With HSE, we obtain for the O interstitial near the interfaces of a HfO2/SiO2/Si(001) gate stack (2.7 Å into the amorphous SiO2 from interface 2, the first interface of SiO2 with HfO2, bonded to 2 Si at charge -1, bonded to 2 Si at charge -2) (remark: one site in one model; shallow levels aren't counted; its rebonding leaves an atom further out short of a bond) a stable charge with the Fermi level at the VBM of Si of -1 e and a stable charge with the Fermi level at the CBM of Si of -2 e.